Calculated properties

compound	case	method	remark	result
Mo–Sb pair (neutral atoms, isolated)	lowest-energy electronic solution found, head-on encounter, energy as ECM	scalar-relativistic CCSD(T)	not checked against measurements; less sure, as one determinant describes the pair poorly	closest-approach distance at 10 eV 1.757 Å; closest-approach distance at 30 eV 1.527 Å
Ru–Bi pair (neutral atoms, isolated)	lowest-energy electronic solution found, head-on encounter, energy as ECM	scalar-relativistic ωB97M-V	not checked against measurements; lacks spin-orbit coupling, which matters here	closest-approach distance at 1 eV 2.034 Å; closest-approach distance at 3 eV 1.939 Å; closest-approach distance at 10 eV 1.767 Å; closest-approach distance at 30 eV 1.547 Å; closest-approach distance at 100 eV 1.270 Å
Sr–Mo pair (neutral atoms, isolated)	lowest-energy electronic solution found, head-on encounter, energy as ECM	scalar-relativistic CCSD(T)	not checked against measurements; less sure, as one determinant describes the pair poorly	closest-approach distance at 1 eV 2.445 Å; closest-approach distance at 3 eV 2.019 Å
B–Mo pair (neutral atoms, isolated)	lowest-energy electronic solution found, head-on encounter, energy as ECM	scalar-relativistic MP2	not checked against measurements	closest-approach distance at 1 eV 1.403 Å; closest-approach distance at 3 eV 1.338 Å; closest-approach distance at 10 eV 1.202 Å; closest-approach distance at 30 eV 1.017 Å; closest-approach distance at 100 eV 0.790 Å; closest-approach distance at 300 eV 0.578 Å